DFT results

Task: estimate the DFT (r2SCAN) result for vacancy-mediated Li diffusion in AlSc (space group #221) (occupying the Sc lattice site, associated with a missing Sc atom).
Answer: Bader charge of Li in the lowest-energy configuration 0.84 e, Li magnetic moment in the lowest-energy configuration 0 μB, ground-state relaxation volume -17.0 Å³, shortest Li–Al interatomic distance in the most stable configuration 2.74 Å and shortest Li–Sc interatomic distance in the most stable configuration 3.31 Å

Task: estimate the r2SCAN (VASP) result for lithium interstitial at a coherent twin boundary (CTB) lying on (111) in InP (space group #216) (rotational twin, charge state +1).
Answer: Q_Bader(Li), lowest-energy fault site 0.9 e, closest lithium–phosphorus contact at the energetically preferred site inside the fault 2.549 Å, QTAIM charge of Li at a site remote from the fault 0.9 e and distance from Li to its nearest P neighbor in the bulk-like region far from the fault 2.551 Å

Q: What does DFT (r2SCAN) give for Li migration by the vacancy mechanism in MoN (space group Pnma) (on Mo's site, paired with a vacancy of Mo, axes b < c < a) (remark: a structure wasn't relaxed in its final electronic state)?
A: The Q_B(Li, TS) from Bader charge analysis is 0.87 e, the magnetic moment of Li at the transition state is 0.01 μB, the relaxation volume ΔV_rel at the transition state is -5.4 Å³, the shortest Li–N separation in the transition-state geometry is 2.00 Å and the shortest Li–Mo separation in the transition-state geometry is 2.52 Å.

Q: What does DFT (r2SCAN) give for an additional lithium atom in the amorphous Cu50Ta50 matrix (starting positions at the largest voids, after relaxation, mean over sites) (remark: a learned potential made the glass)?
A: The Bader charge of Li at the saddle point of the lowest-barrier hop is 0.81 e, the volume of the Bader basin of Li at the easiest hop's saddle is 2.7 Å³, the m_Li at the transition state (TS) of the lowest-barrier hop is 0 μB and the d_NN(Li) at the saddle point of the lowest-barrier hop is 2.12 Å.